{"formula": "MgTi5Ni6", "sg": "C2/m, no. 12", "case": "Ta_Ti center (site 2 of 3), substitution level 1/10", "xc": "DFT (PBEsol)", "electronic density of states near the Fermi level (within about 0.4 eV) [states/eV per atom]": 1.049}
{"formula": "WTiSiGe3", "sg": "C2", "xc": "PET-MAD-S 1.6 (machine-learned potential)", "Hill-averaged shear modulus GH [GPa]": 105.3, "Young's modulus (Voigt–Reuss–Hill average) [GPa]": 256.9, "polycrystalline Poisson's ratio ν (Hill average)": 0.220, "longitudinal sound speed in the polycrystalline material [km/s]": 5.741, "aggregate shear-wave velocity VS [km/s]": 3.439, "Debye characteristic temperature from elastic data [K]": 460.9}
{"formula": "Li2SrSiO4", "sg": "I-42m, no. 121", "xc": "r2SCAN meta-GGA", "calculated largest gap near EF [eV]": 5.969, "calculated energy gap between occupied and unoccupied states [eV]": 5.969}
{"formula": "TaRuCoZn", "sg": "F-43m", "xc": "r2SCAN meta-GGA", "formation energy from the elements [eV atom⁻¹]": -0.29}
{"formula": "WSnS2Te2", "sg": "Cm", "case": "As substituting for Te (9-fold site), 1 in 12", "xc": "r2SCAN+rVV10", "remark": "doubtful: the cells may differ in a second way, such as a distortion that only some of them made, so their differences needn't come from the stated change", "electronic density of states near the Fermi level (within about 0.4 eV) [states/eV per atom]": 0.338}
{"formula": "ordered Sn0.5Ge0.5Se0.75Te0.25", "sg": "Pm, no. 6", "case": "Sb_Te center (3-fold site), substitution level 1/4", "xc": "DFT-LDA", "remark": "doubtful: it includes the strain energy of another functional's geometry", "energy of substitution [eV]": 0.86}
{"formula": "ScAgGe", "sg": "P-62m, no. 189", "xc": "DFT (PBEsol)", "electronic density of states near the Fermi level (within about 0.2 eV) [states/eV per atom]": 0.190}
{"formula": "chalcopyrite CuInTe2", "case": "Fe_In center, substitution level 1/8", "xc": "PET-OMat-S (machine-learned potential)", "energy of substitution [eV]": 1.39}
{"formula": "Ti3VO8", "sg": "P2/m, no. 10", "case": "N_O center (site 4 of 4), substitution level 1/32", "xc": "HSE06 hybrid DFT", "lattice constant a [Å]": 4.573, "b-axis lattice constant [Å]": 2.950, "c-axis length [Å]": 9.130, "mean distance between the dopant and its 3 nearest neighbours [Å]": 1.878, "relative change in mean atomic volume [%]": 1.177}
{"formula": "ordered InAs0.5Sb0.5", "sg": "I-42d, no. 122", "xc": "PET-OMAD-S (machine-learned potential)", "average volume per atom [Å³/atom]": 31.3}
{"formula": "KNaTiF6", "sg": "P312, no. 149", "case": "Cu_i^{0} center, 27-atom supercell", "xc": "HSE12", "calculated largest gap near EF [eV]": 2.503, "calculated energy gap between occupied and unoccupied states [eV]": 0.119, "total spin magnetic moment of the cell [μB]": 1, "largest single-site spin moment (m_max) [μB]": 0.468}
{"formula": "Au4Si", "sg": "C2221, no. 20", "case": "(0 0 1) slab, 11.7 Å thick", "xc": "HSE12s", "work function Φ [eV]": 4.92}